DFT results

crystal; case; functional; remark; result
t-zirconia; nitrogen at an interstitial site; HSE06; this charge state isn't settled; "distance from the N atom to its nearest neighbour, O (charge +3) 1.22 Å; distance from the N atom to its nearest neighbour, O (charge +1) 1.42 Å; distance from the N atom to its nearest neighbour, O (charge -1) 1.46 Å"
layered hexagonal (held flat) ZnO with Sr on 33.3% of the cation sites; stress-free, one quasi-random Zn32Sr16O48 cell; LDA; not checked against measurements; energy relative to the wurtzite phase 125.0 meV per formula unit